Simulation summary

optB86b-vdW gives Bi₂Te₃ (P3̄1c) a magnetic moment per atom of 0.00 μB per atom.
DFT (r2SCAN) gives Cs₁₃LiMgGe₁₆ (P2₁/c) an incompressibility of 14 GPa.
r2SCAN+U gives LiBaCuF₆ (P312) a shear modulus of elasticity of 22 GPa and a Young's modulus of elasticity of 59 GPa.
r2SCAN+rVV10 gives the (001) facet of CaLaSbO (P4/nmm) an E_surf of 0.54 J/m^2.
r2SCAN+rVV10 gives TlCuS (Cmcm) a formation energy of -0.28 eV atom⁻¹. In the lab, TlCuS (phase not stated) shows a formation enthalpy of -88.3 kJ/mol (298 K, EMF).
r2SCAN (on a learned potential's structures, which DFT didn't relax again where its forces were small, with any size correction from that potential's own relaxations) predicts that Ca₉In₂O₁₂ (Cmcm) has an Em (Cu_i, lowest-barrier path) of 1.60 eV.
hybrid DFT (HSE06) predicts that Cd₄TeSe₃ (I4̄2m) has a theoretical electronic band gap of 1.42 eV.
r2SCAN+U predicts that the (010) facet of MoB₂O₆ (Pmn2₁) has an E_surf of 0.30 J/m^2.
r2SCAN+rVV10 predicts that Cs₄CdSb₄As₁₀ (C2) has a volumetric mass density of 4.13 g/cm3, an energy relative to competing phases of 84 meV/atom and an E_coh per atom of 2.72 eV atom⁻¹.
DFT (r2SCAN) predicts that the (101̄2) facet of Lu₂CuGa₃ (P3m1) has an E_surf of 1.36 J/m^2.
DFT (r2SCAN) gives U₂Mo₂C₃ (C2/m) a formation energy of -0.29 eV atom⁻¹.
r2SCAN, without spin-orbit coupling predicts that alpha-ZnP₂ has a CBM effective mass of 0.95 m_0.